DFT results

Formula  System  Theory  Minimum Hf–N bond length [angstrom]  Largest bond length d(Hf–N) [angstrom]  Hafnium–arsenic bond distance to the surface [angstrom]  Vertical position with respect to the top non-H surface atom prior to adsorption [angstrom]
clean GaAs(110)  Hf atom (bonded to 4 N, and to As of the surface) of intact adsorbed Hf(NMe2)4, areal coverage of 0.74 per square nanometer  r²SCAN+rVV10  2.01  2.22  2.86  2.4